TlRbCs2F6 in No. 225 by r²SCAN+SOC => valence spin splitting 0.00 meV, valence spin splitting coefficient α 0.00 eV Å, conduction spin splitting 0.00 meV, conduction spin splitting coefficient α 0.00 eV Å
C9H13NO3 in No. 2 by r²SCAN+SOC => valence spin splitting 0.00 meV, valence spin splitting coefficient α 0.00 eV Å, conduction spin splitting 0.00 meV, conduction spin splitting coefficient α 0.00 eV Å
In4KBr5 in No. 87 by r²SCAN+SOC => valence spin splitting 0.00 meV, valence spin splitting coefficient α 0.00 eV Å, conduction spin splitting 0.00 meV, conduction spin splitting coefficient α 0.00 eV Å
C4H6ClLiN2 in No. 29 by r²SCAN+SOC => valence spin splitting 0.00 meV, conduction spin splitting 0.00 meV
CuAcPbS3 in No. 11 by r²SCAN+SOC => valence spin splitting 0.00 meV, valence spin splitting coefficient α 0.00 eV Å, conduction spin splitting 0.00 meV, conduction spin splitting coefficient α 0.00 eV Å
Rb2PoTe3O12 in No. 166 by r²SCAN+SOC => valence spin splitting 0.00 meV, valence spin splitting coefficient α 0.00 eV Å, conduction spin splitting 0.00 meV, conduction spin splitting coefficient α 0.00 eV Å
Cs3TlZn2Br8 in P-3m1 by r²SCAN+SOC => valence spin splitting 0.00 meV, valence spin splitting coefficient α 0.00 eV Å, conduction spin splitting 0.00 meV, conduction spin splitting coefficient α 0.00 eV Å
Cs6H2Br3F in C2/m by r²SCAN+SOC => valence spin splitting 0.00 meV, valence spin splitting coefficient α 0.00 eV Å, conduction spin splitting 0.00 meV, conduction spin splitting coefficient α 0.00 eV Å
AgB3O5 in No. 33 by r²SCAN+SOC => valence spin splitting 0.00 meV, conduction spin splitting 0.00 meV
CaV2O6·4H2O in No. 2 by r²SCAN+SOC => valence spin splitting 0.00 meV, valence spin splitting coefficient α 0.00 eV Å, conduction spin splitting 0.00 meV, conduction spin splitting coefficient α 0.00 eV Å
Ag3SbS4 in No. 31 by r²SCAN+SOC => valence spin splitting 0.00 meV, valence spin splitting coefficient α 0.08 eV Å, conduction spin splitting 0.00 meV, conduction spin splitting coefficient α 0.07 eV Å
TaKCs2Po4 in No. 121 by r²SCAN+SOC => valence spin splitting 4 meV, valence spin splitting coefficient α 0.16 eV Å, conduction spin splitting 5 meV, conduction spin splitting coefficient α 0.18 eV Å
lithium carbide in No. 71 by r²SCAN+SOC => valence spin splitting 0.00 meV, valence spin splitting coefficient α 0.00 eV Å, conduction spin splitting 0.00 meV, conduction spin splitting coefficient α 0.00 eV Å
HfZnLa2O6 in No. 148 by r²SCAN+SOC => valence spin splitting 0.00 meV, valence spin splitting coefficient α 0.00 eV Å, conduction spin splitting 0.00 meV, conduction spin splitting coefficient α 0.00 eV Å
C10H8Br2N2Zn in No. 15 by r²SCAN+SOC => valence spin splitting 0.00 meV, valence spin splitting coefficient α 0.00 eV Å, conduction spin splitting 0.00 meV, conduction spin splitting coefficient α 0.00 eV Å
Mg5TeSe4 in No. 119 by r²SCAN+SOC => valence spin splitting 0.00 meV, conduction spin splitting 0.00 meV
Na6OTe2 in P-3m1 by r²SCAN+SOC => valence spin splitting 0.00 meV, valence spin splitting coefficient α 0.00 eV Å, conduction spin splitting 0.00 meV, conduction spin splitting coefficient α 0.00 eV Å
C7H6ClN5 in No. 14 by r²SCAN+SOC => valence spin splitting 0.00 meV, valence spin splitting coefficient α 0.00 eV Å, conduction spin splitting 0.00 meV, conduction spin splitting coefficient α 0.00 eV Å
ReLi3H8 in No. 8 by r²SCAN+SOC => valence spin splitting 23 meV, valence spin splitting coefficient α 0.08 eV Å, conduction spin splitting 150 meV
TeAt3 in No. 12 by r²SCAN+SOC => valence spin splitting 0.00 meV, valence spin splitting coefficient α 0.00 eV Å, conduction spin splitting 0.00 meV, conduction spin splitting coefficient α 0.00 eV Å
TaBa2O3N in No. 63 by r²SCAN+SOC => valence spin splitting 0.00 meV, valence spin splitting coefficient α 0.00 eV Å, conduction spin splitting 0.00 meV, conduction spin splitting coefficient α 0.00 eV Å
boron oxyfluoride in No. 8 by r²SCAN+SOC => valence spin splitting 1 meV, conduction spin splitting 0.00 meV
C11H12N2S in No. 2 by r²SCAN+SOC => valence spin splitting 0.00 meV, valence spin splitting coefficient α 0.00 eV Å, conduction spin splitting 0.00 meV, conduction spin splitting coefficient α 0.00 eV Å
CaHf4N6 in Cmcm by r²SCAN+SOC => valence spin splitting 0.00 meV, valence spin splitting coefficient α 0.00 eV Å, conduction spin splitting 0.00 meV, conduction spin splitting coefficient α 0.00 eV Å
C7H5FN2S in No. 14 by r²SCAN+SOC => valence spin splitting 0.00 meV, valence spin splitting coefficient α 0.00 eV Å, conduction spin splitting 0.00 meV, conduction spin splitting coefficient α 0.00 eV Å
UPdPbO6 in No. 163 by r²SCAN+SOC => valence spin splitting 0.00 meV, valence spin splitting coefficient α 0.00 eV Å, conduction spin splitting 0.00 meV, conduction spin splitting coefficient α 0.00 eV Å
yttrium sulfide in No. 62 by r²SCAN+SOC => valence spin splitting 0.00 meV, valence spin splitting coefficient α 0.00 eV Å, conduction spin splitting 0.00 meV, conduction spin splitting coefficient α 0.00 eV Å
Li8P2S in Immm by r²SCAN+SOC => valence spin splitting 0.00 meV, valence spin splitting coefficient α 0.00 eV Å, conduction spin splitting 0.00 meV, conduction spin splitting coefficient α 0.00 eV Å
NbAgRb2O4 in No. 82 by r²SCAN+SOC => valence spin splitting 3 meV, conduction spin splitting 0.00 meV
C7H7NO3 in No. 2 by r²SCAN+SOC => valence spin splitting 0.00 meV, valence spin splitting coefficient α 0.00 eV Å, conduction spin splitting 0.00 meV, conduction spin splitting coefficient α 0.00 eV Å
Bi2GeO5 in No. 8 by r²SCAN+SOC => valence spin splitting 19 meV, valence spin splitting coefficient α 0.20 eV Å, conduction spin splitting 390 meV, conduction spin splitting coefficient α 1.3 eV Å
GaAcF6 in No. 166 by r²SCAN+SOC => valence spin splitting 0.00 meV, valence spin splitting coefficient α 0.00 eV Å, conduction spin splitting 0.00 meV, conduction spin splitting coefficient α 0.00 eV Å